## SrZrSb in I4/mmm
r²SCAN results
ΔE_f: -0.83 eV atom⁻¹

## MoRh2 in P63/mmc
GGA-PBEsol results
ΔE_f: -0.05 eV atom⁻¹

## BeSe₂ in C2/m, #12
SevenNet-0 (machine-learned potential) results
ΔE_f: -0.28 eV atom⁻¹

## Ba₂Bi in I4/mmm, #139
HSE results
ΔE_f: -0.93 eV atom⁻¹